According to LDA, K2Mg2SbAs in Imma (remark: doubtful: it includes the strain energy of another functional's geometry) has an energy relative to the composition-weighted average of KMgAs and KMgSb in their P4/nmm forms of 9.659 meV per atom.